Simulation summary

At the DD-PBE0 on HSE06 geometries level, a scandium interstitial defect in diamond cubic silicon [No. 227] (charge 0, spin 3/2, about Td symmetry, nucleus: Sc with 10 Si at 2.50 to 2.79 Å, part of the defect and with the most spin) (remark: transition-metal guests' couplings missed their lab check; the ground state is unsure; sensitive to the k-mesh; the orbital term is left out, and may be large) shows an isotropic ⁴⁵Sc hyperfine coupling constant A_iso of -10.2 MHz and an axial anisotropic part b of the scandium-45 hyperfine tensor (A∥ = a + 2b) of 0.00 MHz.
According to DD-PBE0 on HSE06 geometries, a scandium-on-silicon substitution in α-quartz silica [No. 154] (charge +1, spin 1, about C1 symmetry, nucleus: Sc with 5 O at 1.85 to 2.32 Å, part of the defect, 3.27 Å from the atom with the most spin) (remark: transition-metal guests' couplings missed their lab check; a lower, rearranged state exists) has an isotropic ⁴⁵Sc hyperfine coupling constant A_iso of -9.29 MHz and an axial anisotropic part b of the scandium-45 hyperfine tensor (A∥ = a + 2b) of -0.28 MHz.